TlCl [Pm-3m] was studied in MS2, where its hole mass (harmonic mean over directions) equals 0.392 m_e. Experimentally, it has a hole mass of 0.98 m_e (along perpendicular to [100], polaron mass, X point, perpendicular to 100, cyclotron resonance).
B₆N₅P [R3] (under biaxial strain of -2.4% in the (0001) plane) was studied in DFT (PBE), where its hole mass (harmonic mean over directions) equals 0.764 m_e.
Within vdW-DF-cx, bütschliite K₂CaC₂O₆ (uniaxially strained by +4.5% along [11̄00]) is found to have a hole mass (harmonic mean over directions) of 2.444 m_e.
Within PW91, a 2D sheet of SnGeBi₄Se₈ is found to have a hole mass (harmonic mean over directions) of 0.486 m_e.
Within DFT (PBE), Tl₃AsSe₃ [R3m] (under biaxial strain of +1% in the (101̄0) plane) (remark: doubtful) is found to have a hole mass (harmonic mean over directions) of 0.519 m_e.
Cd₄SSeTe₂ [Pm] (under 1 GPa) was studied in DFT (PBE) (remark: doubtful), where its hole mass (harmonic mean over directions) equals 0.454 m_e.
Within DFT (PBEsol), CaCu₂O₄ [I4₁/a] (under biaxial strain of -3% in the (001) plane) (remark: doubtful) is found to have a hole mass (harmonic mean over directions) of 3.547 m_e.
Within DFT (PBE), YSc₂AlN₄ [P2] is found to have a hole mass (harmonic mean over directions) of 0.859 m_e and an energy relative to the I4/mmm order of -14.27 meV/atom.